Computed values

With HSE12s, we obtain for Au$_3$Bi$_2$Ga [I4/mmm, no. 139] an electronic density of states near the Fermi level (within about 0.2 eV) of 0.381 states/eV per atom. Calculations on AlGa$_3$LuTi$_2$ [Fmm2, no. 42] with r²SCAN yield a mean separation ⟨d⟩ between aluminum and its 9 closest neighbors of 2.781 Å. With optB88-vdW, we obtain for STe$_3$Zn$_4$ [Cm, no. 8] a calculated E$_g$ (direct) of 0.797 eV. With PBEsol, we obtain for O$_5$PTa [P4/nmm, no. 129] (under an applied pressure of 5 GPa) a softest optical mode frequency at q = 0 (negative if unstable) of -74.23 cm-1, an average high-frequency dielectric constant of 4.129, a n$_{avg}$ (long-wavelength limit, mean over directions) of 2.032 and a birefringence n$_∥$ − n$_⊥$ relative to the optic axis of 0.092. With PBEsol, we obtain for Cr5Ta [P6/mmm] a Debye temperature Θ$_D$ from the average sound velocity of 372.1 K. Calculations on Sn2TeSe6 [C2/m] with vdW-DF-cx (remark: doubtful: the gap is so narrow that the bands may be crossed or inverted) yield a calculated E$_g$ (direct) of 0.795 eV. With WC, we obtain for Ba$_2$MgSr [P4/mmm, no. 123] an E$_f$ of -0.03 eV atom⁻¹. With MACE-MPA-0 (machine-learned potential), we obtain for MoTa$_4$ [R-3m, no. 166] an elastic stiffness c44 of 64.11 GPa, a ν$_{VRH}$ of 0.386, an aggregate compressional wave velocity V$_P$ of 4.390 km/s, a transverse wave speed c$_T$ in a polycrystalline solid of 1.889 km/s and a Debye temperature Θ$_D$ from the average sound velocity of 244.1 K.